First-principles data

HgZn3S3Se in P3m1, Ag substituting for Hg (next to 4 S), 12.5% Ag / DFT-r2SCAN (remark: doubtful: the moment doesn't fit the electron count, so bands are partly filled on this k-mesh) / computed width of the largest electronic gap close to EF 0.686 eV / computed highest occupied to lowest unoccupied eigenvalue gap 0.000 eV
SiO₂ in P1 / MS1 / computed width of the largest electronic gap close to EF 6.367 eV / computed highest occupied to lowest unoccupied eigenvalue gap 6.367 eV [experimental value: SiO2 (quartz, P3121): band gap 9.0 eV (approximate)]